Simulation summary

Measurements on Ag2O (Pn-3m) find a formation enthalpy of -30.6 kJ/mol (298 K). r²SCAN+rVV10 predicts that cubic Ag2O (Pn-3m) has an enthalpy of formation of -0.13 eV atom⁻¹.
G0W0 with the Bethe-Salpeter equation (from r²SCAN) predicts that MgB$_2$O$_4$ (magnesium metaborate) (I$\bar{4}$) (remark: estimated for the indirect exciton, with the direct one at 9.84 eV) has a calculated E$_g$^opt (G0W0+BSE) of 9.54 eV.
r²SCAN+U gives Co2IrO4 (Imma) (remark: the magnetic order is undecided) a net magnetization of 0.00 μB per atom.
DFT (r2SCAN) predicts that Zn2O (P42/mmc) has a cell volume per atom of 14.9 A^3/atom.